Task: estimate the r2SCAN+rVV10 result for the etch step (*N)3Si(NH2) + H2O(g) → (*N)2Si(NH2)(OH) + *NH (H2O breaking the Si-N back bond) on amorphous Si3N4 surface terminated with 4.3 NH2 and 4.3 NH per nm² (initial d(Si-N) = 1.72, 1.75, 1.77, 1.77 Å at the reacting Si, 1.77 Å bond broken, cell area 1.16 nm²) (remark: not checked against measurements; its edge-sharing tetrahedra may be unusually reactive; one patch of a glass that a learned potential made; one site of one small amorphous model; the surface is metastable, as it has a lower form).
Answer: reaction energy from separated reactants to product 0.81 eV

Q: What does r2SCAN+rVV10//rev-vdW-DF2 give for the reaction Ti(CH3CH(CH3)O)4* + H* → Ti(CH3CH(CH3)O)3* + CH3CH(CH3)OH* on Si-terminated C49-TiSi2(021) (axes a < c < b) (remark: this method puts whole depositions too far uphill)?
A: The reaction energy with each species adsorbed separately is 0.79 eV.

Task: estimate the rev-vdW-DF2 result for the elementary step HCOOH* + F* → HCOO* + HF* on Rh(111) (remark: not checked against measurements).
Answer: reaction energy with each species adsorbed separately -0.41 eV

Q: What does r2SCAN+rVV10 give for the reaction MoCl5 → MoCl4* + Cl* at a full inhibitor layer of bis(dimethylamino)dimethylsilane (bound by SiMe2(NMe2)2 + 2 H* → SiC4H13N* + C2H7N; 2.0 per nm²) on amorphous WO3 with 4.1 OH/nm² (model of the native oxide on W) (simulation cell cross-section 1.46 nm²) (remark: not checked against measurements; a product has no bond to the surface, and might desorb; one patch of a glass that a learned potential made; other bonds change too; the reference layer relaxed to a lower form)?
A: The adsorbed-product state energy with respect to the isolated reactants is -1.15 eV.

Task: estimate the ωB97M-V//r2SCAN+rVV10 result for the ligand transfer F* + TiCl4 → Cl* + TiFCl3, which hands Cl to a top Hf atom (originally bonded to 5 F and 3 O) on F-covered monoclinic HfO2(-111), 18.3 F atoms/nm² (1.31 nm^2 surface supercell) (remark: not checked against measurements; the ligand ends on another atom; the starting site has a lower form; the surface is metastable, as it has a lower form).
Answer: energy of the separated products relative to the separated reactants 0.09 eV and reaction energy of the product desorption step 0.58 eV

Q: What does r2SCAN+rVV10 give for the reaction SiMe2(nBu)(NMe2) → C8H20NSi* + H* (by C-H scission; SiMe2(nBu)(NMe2) = butyl(dimethylamino)dimethylsilane) on bare molybdenum(110) (simulation cell cross-section 1.12 nm²) (remark: not checked against measurements)?
A: The reaction energy before product desorption, relative to the separated reactants, with the surface annealed is -2.62 eV.

Q: What does optB88-vdW//rev-vdW-DF2 give for the elementary step CCHCHCHCH(C)O* + * → CHCHCHC* + CCHO* on Ru(10-11) (remark: not checked against measurements)?
A: The reaction energy with each species adsorbed separately is -0.88 eV.

Q: What does HSE06-D3(BJ)//r2SCAN+rVV10 give for the reaction O-H* + RuCp2 → O-Ru(C5H5)* + CpH (RuCp2 = bis(cyclopentadienyl)ruthenium) at a full inhibitor layer of bis(dimethylamino)dimethylsilane (bound by SiMe2(NMe2)2 + H* → SiC4H12N* + C2H7N; 2.1 per nm²) on amorphous SiO2 with 4.1 OH per nm² (1.45 nm² cell) (remark: not checked against measurements; one patch of a glass that a learned potential made; the slab has a lower form)?
A: The adsorbed-product state energy with respect to the isolated reactants is 1.32 eV.

Task: estimate the HSE06-D3(BJ)//r2SCAN+rVV10 result for the reaction SiH3Cl(g) → SiH3* + Cl* (dissociative adsorption; the two halves go to facing atoms of two dimer rows) at whichever two nearby dimer atoms give the lowest path (bare Si and bare Si) on 2×1 reconstruction of the clean Si(001) surface (periodic surface cell, 2.36 nm²) (remark: not checked against measurements; a state with two lone dangling bonds may have a lower, spin-polarized form).
Answer: reaction energy relative to the separated reactants -2.11 eV

Q: What does rev-vdW-DF2 give for the elementary step SiHCH3* → SiCH3* + H* on Si-terminated MoSi2(10-11) (hexagonal phase) (remark: not checked against measurements)?
A: The reaction energy with each species adsorbed separately is -0.50 eV.

Task: estimate the RPBE//rev-vdW-DF2 result for CNH2(ads) → CNH(ads) + H(ads) on IrAl(110) with mixed Al/Ir termination (remark: not checked against measurements).
Answer: reaction energy with each species adsorbed separately -0.17 eV

Task: estimate the RPBE//rev-vdW-DF2 result for the reaction TaBr* + H* → Ta* + HBr* on Si-terminated TaSi2(10-12) (remark: this method puts whole depositions too far uphill).
Answer: reaction energy with each species adsorbed separately 2.66 eV